Calculated properties

r2SCAN+rVV10 gives the Ta (110)/HfS₃ (001) interface a shortest interatomic distance across the interface of 2.34 Å and an interfacial dipole energy of 0.24 eV.